Calculations on the gas-phase InH(CH<sub>3</sub>)<sub>2</sub>···AlH<sub>3</sub> adduct formed prior to ligand exchange to InH<sub>2</sub>(CH<sub>3</sub>) and AlH<sub>2</sub>(CH<sub>3</sub>) (singlet state) with ωB97M-V//ωB97X-D3(BJ) (remark: not checked against measurements) yield an enthalpy at 298 K with respect to the infinitely separated reactants of -116.6 kJ mol⁻¹.
With r2SCAN, we obtain for InSb (F-43m) (in shear on (111) along [-1-12], other stresses relaxed) a modulus of rigidity at low strain of 17.9 GPa.
With r2SCAN on HSE06 geometries, we obtain for Zn incorporated on the Ge sublattice in rutile GeO<sub>2</sub> (charge -1, spin 1/2, about D2h symmetry, nucleus: Ge with 6 O at 1.84 to 1.93 Å, 2.87 Å from the atom with the most spin, mean of 2 alike) a C<sub>Q</sub>(⁷³Ge) of -23.0 MHz and a Voronoi spin population of the atom of -0.003 electrons.
Calculations on an O atom (in C6H16HfN2O; bonded to Hf; accepting 2 H bonds from O) of the adsorbed product of the step O-Hf(NEtMe)3* + O → O-HfO(NEtMe)2* + NEtMe (earlier: Hf(NEtMe)4 binds at O-H and loses NEtMe as HNEtMe) on α-cristobalite SiO<sub>2</sub>(101) surface with 4.9 single silanol groups per nm² (adsorbed at an areal density of 0.61/nm²) with r2SCAN on r2SCAN+rVV10 geometries (remark: the product may have lower forms) yield a ground-state q<sub>Bader</sub>(O) of -1.22 e, a final-state Bader charge of O, including the core-hole charge of -0.72 e and a ΔN<sub>Bader</sub> of the adsorbate (core-hole state minus ground state, overestimates charge transfer) of 0.23.
With r2SCAN + defect scattering theory, we obtain for a defect pair of O in an interstitial position and an Al vacancy defect in Al<sub>3</sub>Ir (P6<sub>3</sub>/mmc, No. 194) (Al vacancy at Wyckoff 2b) (remark: not checked against measurements; the lattice has imaginary phonons in one or more functionals; may not be converged with the cell's size; less reliable, as a host atom has left its site; may depend on the cell's size) an isotropic average of the dilute-limit defect resistivity per at.% of 40.9 μΩ cm per at.%, a specific residual resistivity along the a axis (dilute limit) of 36.9 μΩ cm per at.% and a specific residual resistivity along the c axis (dilute limit) of 48.8 μΩ cm per at.%.
Calculations on the etch step *NH + HBr(g) → Br (held as an anion, near the surface but with no covalent bond to it) + *NH-H (HBr splitting its H-Br bond) on AlN(10-10), with one OH on each top Al and one H on each top N (0.93 nm² cell) with rev-vdW-DF2//r2SCAN+rVV10 (remark: not checked against measurements; other bonds change too; the surface is metastable, as it has a lower form) yield a reaction energy from separated reactants to product of -0.84 eV.
Calculations on the recoil ejection of O from the surface of fluorinated bixbyite In2O3(111), with 3.4 bridging F per nm² (kick along the outward normal to the O atom, which has 4 O-In bonds to the surface and lies 1.83 Å below the highest atom, 1.78 nm² cell at 0 K, one trajectory after a recoil of 8.18 eV) with r2SCAN molecular dynamics yield a net potential-energy increase ΔE<sub>p</sub> after 5.48 fs of 0.48 eV, a net potential-energy increase ΔE<sub>p</sub> after 11.25 fs of 1.63 eV, a net potential-energy increase ΔE<sub>p</sub> after 16.58 fs of 3.02 eV, a net potential-energy increase ΔE<sub>p</sub> after 24.33 fs of 4.79 eV, a net potential-energy increase ΔE<sub>p</sub> after 34.35 fs of 5.68 eV and a net potential-energy increase ΔE<sub>p</sub> after 46.35 fs of 6.16 eV.
Calculations on gaseous TaCl3Br (name: bromotrichlorotantalum) with binary-encounter-Bethe (BEB) theory on G0W0 levels//ωB97X-D3(BJ) (remark: not checked against measurements) yield a total electron ionization (EI) cross-section maximum of 19.0 Å² and an electron energy at the ionization cross section maximum of 66 eV.
With DD-PBE0 on HSE06 geometries, we obtain for a defect pair of N incorporated on the O sublattice and Y incorporated on the Ti sublattice in anatase TiO<sub>2</sub> (I4<sub>1</sub>/amd, No. 141) (charge -1, spin 1/2, about C2v symmetry, nucleus: O with 2 Ti at 1.85 to 1.93 Å and 1 Y at 2.14 Å, 2.73 Å from the atom with the most spin, mean of 2 alike) (remark: this charge is never the stable one) a ¹⁷O isotropic hyperfine coupling constant of -0.29 MHz, an electron–nuclear dipolar coupling constant T for ¹⁷O (A∥ = A<sub>iso</sub> + 2T) of 0.64 MHz, a C<sub>Q</sub>(¹⁷O) of -0.59 MHz and a Voronoi spin population of the atom of 0.004 electrons.
Calculations on GaSb (F-43m) with Se on 1.56% of the Sb sites (2.7×10²⁰ cm⁻³) (periodic array of neutral dopants, at the undoped r2SCAN+rVV10 lattice, no spin-orbit coupling) with LAK on r2SCAN geometries (remark: not checked against measurements) yield a number of free electrons donated by each dopant atom of 1.
With transition-state theory with Eckart tunneling on CCSD(T)//ωB97X-D3(BJ), we obtain for the gas-phase protolysis Zn(C2H5)(OH) + H2O → Zn(OH)2 + C2H6 (remark: the same calculation in ωB97M-V missed its lab check on rates; its basis overbinds saddles with such heavy atoms, so the barrier is probably too low) a log10(k<sub>∞</sub>/cm³ molecule⁻¹ s⁻¹) at 100 °C of -24.9, a log10(k<sub>∞</sub>/cm³ molecule⁻¹ s⁻¹) at 200 °C of -22.6, a log10(k<sub>∞</sub>/cm³ molecule⁻¹ s⁻¹) at 300 °C of -21.0 and a log10(k<sub>∞</sub>/cm³ molecule⁻¹ s⁻¹) at 400 °C of -19.8.
Calculations on a Si vacancy near the SiO<sub>2</sub>/4H-SiC(11-20) interface (0.7 Å into the 4H-SiC from interface 1, at a site bonded to 3 C + 1 O, Fermi level at the VBM of 4H-SiC, against Si) with r2SCAN (remark: one site in one model; not checked against measurements) yield an E<sub>form</sub>(q = -2) of 10.46 eV and an E<sub>form</sub>(q = -3) of 13.13 eV.
Calculations on one Kr atom in a-Al<sub>2</sub>SiO<sub>5</sub> (at one cell's bottleneck, in a ring of 4 Al, 2 Si and 6 O atoms, centred 1.37 Å from the nearest atom of the undisturbed glass, closest contact Kr to Al 2.60 Å) with r2SCAN+rVV10 (remark: not checked against measurements; a learned potential made the glass; bonds of the glass change) yield a bottleneck energy of the easiest permeation path through the glass, relative to the permeant in vacuum of 4.61 eV, a migration energy E<sub>m</sub> (deepest site to the peak of the lowest-barrier path across the glass) of 4.25 eV and a ZPE correction to the activation energy of permeation of 0.02 eV.
With LAK on r2SCAN geometries, we obtain for a Ga atom (bonded to 4 O; 2.39 Å from the defect) at an O vacancy holding two H (charge +2; as one H on metal and a hydroxyl; the missing O was bonded to 4 Zn; nearest metals Zn at 1.8 Å, Zn at 2.1 Å, Zn at 2.7 Å, Zn at 2.9 Å and Ga at 3.5 Å) in amorphous oxide with a metal composition of In:Ga:Zn = 1:3:6 (remark: such values missed their lab check; a learned potential made the glass) a ⁷¹Ga quadrupole coupling C_Q (eQV_zz/h) of 25.0 MHz.
With rev-vdW-DF2, we obtain for HfCpCl2 adsorbed on Hf/N-terminated HfN(100) a minimum adsorbate–surface Hf–N distance of 2.26 Å, a shortest bond from adsorbate Hf to surface Hf of 3.17 Å, a minimum adsorbate–surface Cl–Hf distance of 2.57 Å, a largest Hf-C bond length inside the adsorbate of 2.50 Å, a largest C-C bond length inside the adsorbate of 1.44 Å and an adsorbate Hf–Cl bond length of 2.53 Å.
Calculations on the reaction Si-C + HCl → Si-Cl + H-C of one molecule with one Si-C bond in amorphous Si-O-C network in which 9% of the atoms are C and none are H (model stoichiometry Si<sub>42</sub>C<sub>10</sub>O<sub>64</sub>) (at one 1.88 Å Si–C bond selected for a low transition-state energy, attacked Si coordinated by 2 O and 2 C, leaving C by 4 Si at 87°, 109° and 139° to that bond) with PBE0-D3(BJ) on r2SCAN+rVV10 geometries (remark: the same calculation in r2SCAN+rVV10 missed its lab check on reaction energies; the glass is a bond-switching model) yield a net reaction energy E<sub>rxn</sub> (reference: molecule in vacuum and empty glass matrix, negative values favorable) of 0.85 eV.
With r2SCAN + T-matrix, we obtain for antimony vacancies in AlSb (charge state +1) (remark: not checked against measurements; the defect's scattering is probably a little low; a charged defect's resonance can depend on the cell's size; a lower structure may have been missed; this charge state may not be the stable one) a lowest frequency of resonant phonon scattering, identified from phase shifts, sharp or broad of 3.1 THz.
Calculations on SiO<sub>2</sub>/Si(110) interface with a nearby oxygen vacancy (4.3 Å from interface 1 in a-SiO<sub>2</sub>, coordinated by 2 Si) with HISS (remark: one site in one model; shallow levels aren't counted) yield a charge state of lowest formation energy over the whole Si band gap of 0.00 e.
With r2SCAN, we obtain for a Zn atom (bonded to 4 O; 3.56 Å from the defect) at an O vacancy (charge +2; the missing O was bonded to 1 In and 3 Zn; nearest metals Zn at 2.3 Å, In at 2.4 Å, Zn at 2.8 Å, Zn at 2.9 Å and Zn at 3.0 Å) in amorphous InZnO_x (In/Zn = 1/2) (remark: not checked against measurements; a learned potential made the glass; without the cell's charged background, about 0.2 eV higher per unit of positive charge; with the core hole its sign may differ) an initial-state contribution to the Zn 1s binding energy shift from the average over Zn atoms in the defect-free film of 0.10 eV and an initial-state contribution to the Zn 1s binding energy shift, referenced to the same atom with no defect present of 0.35 eV.
With r2SCAN+rVV10, we obtain for Zn-substituted wurtzite MgO (2 Zn replacing Mg, 16 formula units) (single stress-free SQS cell, P2/m) (remark: not checked against measurements; the wurtzite cell's phonons weren't tested) a shortest cell length of 3.469 Å, a length of the second-longest cell vector of 3.470 Å, a largest lattice constant of 4.191 Å, a volume per formula unit of 21.85 Å³ and a maximum atomic displacement from ideal positions of 0.48 Å.
Calculations on As in an interstitial position in rhombohedral Sb<sub>2</sub>Te<sub>3</sub> (R-3m, No. 166) with DD-RSH-CAM yield a d<sub>min</sub>(As–Te), q = +3 of 2.85 Å.
Calculations on ZnO (hexagonal, P63mc) with 2.78% V occupancy on the Zn site (1.2×10²¹ cm⁻³) (neutral dopants arranged periodically, fixed undoped r2SCAN cell, without spin-orbit interaction) with LAK on r2SCAN geometries (remark: not checked against measurements) yield a percentage contribution of vanadium to the conduction band minimum (CBM) of 1.0 % and an energy of the minority-spin conduction band edge relative to the majority-spin edge of 0.015 eV.
Calculations on B on Si's site next to a vacancy of Si in 3C-SiC (F-43m) (3C polytype, charge -1, spin 1, about Cs symmetry, nucleus: Si with 4 C at 1.84 to 1.90 Å, 1.84 Å from the atom with the most spin) with DD-PBE0 on HSE06 geometries (remark: the ground state is unsure; may be spin-contaminated) yield a Voronoi spin population of the atom of 0.009 electrons.
With r2SCAN+rVV10, we obtain for a free-standing (0001) film of 6 cation layers cut from hexagonal (P-3m1) La<sub>2</sub>O<sub>3</sub> (clean 2×2 slab cell, 1 Al replacing La per 53 Å² cell, dopants in the surface cation layer, indices w.r.t. the 3.9 × 3.9 × 6.1 Å cell) (remark: not checked against measurements; includes a lasting rearrangement of the host) a mean change on doping in the bond vectors of cation layer 1, counted from the face near the dopants of 1.63 Å, a mean change on doping in the bond vectors of cation layer 2, counted from the face near the dopants of 0.51 Å, a mean change on doping in the bond vectors of cation layer 3, counted from the face near the dopants of 0.09 Å, a mean change on doping in the bond vectors of cation layer 4, counted from the face near the dopants of 0.05 Å, a mean change on doping in the bond vectors of cation layer 5, counted from the face near the dopants of 0.03 Å and a mean change on doping in the bond vectors of cation layer 6, counted from the face near the dopants of 0.03 Å.
Calculations on an O atom (bonded to 2 In and 2 Zn at 1.89 to 2.26 Å) in amorphous In-Ga-Zn oxide (In:Ga:Zn = 2:1:3) (defect-free, quenched sample 3) with HSE06 on r2SCAN geometries (remark: such values missed their lab check; a learned potential made the glass) yield an oxygen-17 quadrupolar coupling C_Q of 1.15 MHz.
Calculations on the band of the symmetric N-C stretch of CH3 bonded to N (one mode per cell) at the reacting site before the step NMe2* → NMe* + CH3* (earlier: NMe2 is adsorbed alone) on pristine Mo(110) slab (slab model with a cell area of 1.1 nm²) with r2SCAN+rVV10 (remark: not checked against measurements) yield a surface-normal component of the infrared intensity per cell of 8.7 km/mol.
Calculations on a C atom (in a molecule with no bond to the surface; bonded to H, 2 C and Ru; one of 8 alike) of intact adsorbed Ru(EtCp)2 on Ru(0001), with a full layer of H in fcc hollows (coverage 0.99 per nm²) with r2SCAN on r2SCAN+rVV10 geometries yield a ground-state q<sub>Bader</sub>(C) of -0.10 e and a max–min spread in initial-state C 1s chemical shifts among like atoms of 0.16 eV.
With r2SCAN+rVV10, we obtain for the band of the Si-N stretch of NH2 bonded to Hf and Si (3 modes per cell) at the reacting site after the step N-H* + HfI4 → N-HfI3* + HI on β-Si<sub>3</sub>N<sub>4</sub>(0001) with NH<sub>2</sub> and NH coverages of 6.0 and 6.0 nm⁻² (slab model with a cell area of 1.5 nm²) (remark: such values missed their lab check in r2SCAN+rVV10; the product may have lower forms) an ω<sub>harm</sub> (intensity-weighted mean) of 815 1/cm and an ω<sub>harm</sub> (D in place of H) of 791 1/cm.
Calculations on a dangling bond of Ge3≡Ge• type near the Ge(001)/SiO<sub>2</sub> interface (0.7 Å into the Ge from interface 1, total charge 0, reaction: Ge• + HCl → Ge-Cl + H) with r2SCAN (remark: one path at one site in one model; the released atom ends up bonded, not free; an end point may not be fully relaxed; the reactants have a lower arrangement; not checked against measurements) yield an energy of reaction (final minus initial state) of -0.37 eV.
Calculations on an ordered monolayer of the amine C10H6F17N (R-NH2 → RNH2*, R = 1H,1H,2H,2H-perfluorodecyl) on bare Ni(111) with rev-vdW-DF2 (remark: this kind of calculation missed its lab check) yield a grafting density giving the lowest per-molecule energy (of 2.4, 2.75 and 3.21) of 2.40 molecules/nm².
Calculations on the cleavage of the Ti–O bond by H<sub>2</sub>O<sub>2</sub> (O–O bond retained) in water for the Ti(OH)F<sub>2</sub>-OTi(OH)<sub>3</sub> cluster model of TiO<sub>2</sub> (explicit solvation by 3 further H2O, 1 mol dm⁻³ etchant, mechanism in which the metal first coordinates the new ligand) with ωB97M-V/SMD//B3LYP-D4 (remark: this method missed its lab check; includes the metal's uptake of water; the metal may hold too few waters; forms with a further bridge, which can be much lower, were left out) yield a Gibbs energy ΔG at 25 °C of the third intermediate referenced to the separated reactants (uncleaved bond, new ligand other than water at the metal centre) of -55.3 kJ mol⁻¹, a ΔG<sub>TS4</sub> relative to the sum of the isolated reactants (Ti-O scission, T = 25 °C) of -17.0 kJ mol⁻¹ and a Gibbs free energy of the product complex relative to the separated reactants at 25 °C of -40.4 kJ mol⁻¹.
With r2SCAN on HSE06 geometries, we obtain for Rh incorporated on the Hf sublattice in monoclinic HfO<sub>2</sub> (charge +2, spin 3/2, about C1 symmetry, nucleus: Rh with 6 O at 1.85 to 2.13 Å, part of the defect and with the most spin) (remark: a lower, rearranged state exists) a Voronoi spin population of the atom of 1.106 electrons.